Computed values

amorphous InGaZnO4 (a-InGaZnO4), O atom (bonded to 2 In and 1 Ga; 3.98 Å from the defect) at an O vacancy holding two H (charge +2; as one H on metal and a hydroxyl; the missing O was bonded to 2 Ga and 1 Zn; nearest metals Ga at 2.0 Å, Zn at 2.1 Å, Ga at 2.5 Å, Ga at 3.1 Å and In at 3.4 Å) by HSE06 on r²SCAN geometries (remark: such values missed their lab check; a learned potential made the glass) -> ¹⁷O quadrupolar coupling constant C_Q 4.21 MHz
amorphous In-Zn oxide (In:Zn = 2:1), O atom (bonded to 2 In and 2 Zn; to 1 In and 2 Zn without the defect; 3.30 Å from the defect) at an O vacancy holding two H (charge +2; as one H on metal and a hydroxyl; the missing O was bonded to 2 In and 2 Zn; nearest metals In at 2.0 Å, Zn at 2.1 Å, In at 2.7 Å, Zn at 3.3 Å and Zn at 3.4 Å) by HSE06 on r²SCAN geometries (remark: such values missed their lab check; a learned potential made the glass) -> ¹⁷O quadrupolar coupling constant C_Q 3.28 MHz
a-In–Ga–Zn–O with cation ratio In:Ga:Zn = 1:3:6, O atom (bonded to 1 In, 1 Ga and 2 Zn; 2.63 Å from the defect) at an O vacancy (charge 0; the missing O was bonded to 1 Ga and 3 Zn; nearest metals Zn at 1.5 Å, Ga at 1.5 Å, Zn at 2.0 Å, Zn at 2.3 Å and Zn at 3.4 Å) by LAK on r²SCAN geometries (remark: such values missed their lab check; a learned potential made the glass) -> ¹⁷O quadrupolar coupling constant C_Q -2.69 MHz
amorphous In-Ga-Zn oxide (In:Ga:Zn = 3:2:1), O atom (bonded to 1 In, 1 Ga and 1 Zn; 3.78 Å from the defect) at an O vacancy (charge 0; the missing O was bonded to 2 In and 1 Zn; nearest metals In at 1.6 Å, In at 2.3 Å, Ga at 2.8 Å, Zn at 2.9 Å and Ga at 3.4 Å) by r2SCAN (remark: such values missed their lab check; a learned potential made the glass) -> ¹⁷O quadrupolar coupling constant C_Q -3.49 MHz, EFG asymmetry parameter η 0.59
amorphous In-Ga mixed oxide with a molar In-to-Ga ratio of 1:2, O atom (bonded to 3 In and 1 Ga; 2.83 Å from the defect) at interstitial H (charge +1; as a hydroxyl; nearest metals Ga at 2.4 Å, In at 2.5 Å, Ga at 2.6 Å, In at 2.7 Å and Ga at 2.8 Å) by r2SCAN (remark: such values missed their lab check; a learned potential made the glass) -> ¹⁷O quadrupolar coupling constant C_Q 2.93 MHz, EFG asymmetry parameter η 0.25
amorphous Ga-Zn mixed oxide with a molar Ga-to-Zn ratio of 5:1, O atom (bonded to 2 Ga and 1 Zn; 3.75 Å from the defect) at an O vacancy holding one H (charge +1; as H on metal; the missing O was bonded to 3 Ga; nearest metals Ga at 1.7 Å, Ga at 1.8 Å, Ga at 2.2 Å, Ga at 3.5 Å and Ga at 3.5 Å) by HSE06 on r²SCAN geometries (remark: such values missed their lab check; a learned potential made the glass) -> ¹⁷O quadrupolar coupling constant C_Q 5.39 MHz
amorphous In-Zn mixed oxide with a molar In-to-Zn ratio of 1:2, O atom (bonded to 1 In and 3 Zn at 1.97 to 2.07 Å), pristine structure from quench run 1 by r²SCAN with semicore states (remark: such values missed their lab check; a learned potential made the glass; the sign means little, as η is near 1) -> ¹⁷O quadrupolar coupling constant C_Q 2.48 MHz
a-In–Ga–Zn–O with cation ratio In:Ga:Zn = 5:1:3, O atom (bonded to 1 Ga and 2 Zn; 2.90 Å from the defect) at an O vacancy (charge 0; the missing O was bonded to 2 In and 2 Zn; nearest metals In at 1.4 Å, Zn at 1.8 Å, Zn at 2.6 Å, In at 2.6 Å and Zn at 3.1 Å) by HSE06 on r²SCAN geometries (remark: such values missed their lab check; a learned potential made the glass) -> ¹⁷O quadrupolar coupling constant C_Q 4.98 MHz
amorphous Ga2O3 (a-Ga2O3), O atom (bonded to 3 Ga; 3.98 Å from the defect) at an O vacancy holding two H (charge 0; as two H on metals; the missing O was bonded to 3 Ga; nearest metals Ga at 1.7 Å, Ga at 1.9 Å, Ga at 2.1 Å, Ga at 2.9 Å and Ga at 3.2 Å) by HSE06 on r²SCAN geometries (remark: such values missed their lab check; a learned potential made the glass) -> ¹⁷O quadrupolar coupling constant C_Q 4.57 MHz
a-In–Ga–Zn–O with cation ratio In:Ga:Zn = 10:1:1, O atom (bonded to 4 In; 3.30 Å from the defect) at an O vacancy (charge +2; the missing O was bonded to 3 In; nearest metals In at 1.9 Å, In at 2.2 Å, In at 2.6 Å, In at 3.5 Å and In at 3.7 Å) by HSE06 on r²SCAN geometries (remark: such values missed their lab check; a learned potential made the glass; the structure isn't a minimum in HSE06; includes a lasting rearrangement of the glass) -> ¹⁷O quadrupolar coupling constant C_Q -1.77 MHz
a-In–Ga–Zn–O with cation ratio In:Ga:Zn = 4:2:3, O atom (bonded to 2 In and 1 Zn; 3.13 Å from the defect) at an O vacancy (charge +2; the missing O was bonded to 2 In, 1 Ga and 1 Zn; nearest metals In at 2.0 Å, Zn at 2.3 Å, Ga at 2.3 Å, In at 2.7 Å and In at 3.4 Å) by HSE06 on r²SCAN geometries (remark: such values missed their lab check; a learned potential made the glass; the structure isn't a minimum in HSE06) -> ¹⁷O quadrupolar coupling constant C_Q 5.65 MHz
amorphous In-Ga-Zn oxide (In:Ga:Zn = 2:1:1), O atom (bonded to 2 In, 1 Ga and 1 Zn; 3.52 Å from the defect) at an O vacancy holding one H (charge +1; as H on metal; the missing O was bonded to 3 In and 1 Zn; nearest metals Zn at 1.9 Å, In at 2.1 Å, In at 2.5 Å, In at 2.6 Å and Zn at 3.5 Å) by LAK on r²SCAN geometries (remark: such values missed their lab check; a learned potential made the glass) -> ¹⁷O quadrupolar coupling constant C_Q 2.23 MHz